Simulation summary

DFT (r2SCAN) run on lanthanum triiodide in #167 finished: ΔHf = -1.71 eV per atom; vs lab value: LaI3 (Cmcm): formation enthalpy -668.9 kJ/mol, or -1.733 eV/atom (298 K)